trigonal Te₂SeO₉ in #164, under 12 GPa
functional: SCAN
remark: doubtful
density of electronic states g(E) within roughly 0.4 eV on either side of the Fermi level: 0.224 states/eV per atom

Ce3HfO8 in P4/mmm, at 4.5 GPa
functional: PBE
lattice parameter a: 3.757 Å
cell length c: 10.70 Å
crystallographic density Dx: 7.989 g/cc
mean nearest-neighbour (NN) spacing: 2.291 Å
minimum first-shell coordination distance d_min of O: 2.243 Å
longest O bond length in the first coordination shell: 2.753 Å

tetragonal HfZrO₄ (hafnium zirconate) in #115
functional: PET-MAD-S 1.6+D3(BJ) (machine-learned potential)
volume per atom: 11.1 Å³ per atom

orthorhombic niobyl phosphate, +1% strain applied along the [100] axis
functional: PBEsol
remark: doubtful
reciprocal of the direction-averaged inverse hole effective mass: 1.886 m₀

Sn5O6 in P21/c
functional: MACE-MPA-0+D3(BJ) (machine-learned potential)
volume per atom: 17.7 Å³ per atom

ZnCdSSe in Pm, +2% uniaxial strain along [010]
functional: r2SCAN
reciprocal of the direction-averaged inverse hole effective mass: 0.348 m₀
elastic strain energy: 1.828 meV/atom
longitudinal stress in uniaxial tension (+) or compression (−): 1.287 GPa

tetragonal KRuMnAs₂ in #119
functional: PET-OMat-S (machine-learned potential)
volume per atom: 21.6 Å³ per atom

cubic GeC₇ in #215, (001) biaxial strain, ε∥ = +1%, ε⊥ = 0
functional: PBE
reciprocal of the direction-averaged inverse hole effective mass: 0.347 m₀
elastic strain energy: 2.472 meV/atom
average in-plane stress (tensile positive): 7.816 GPa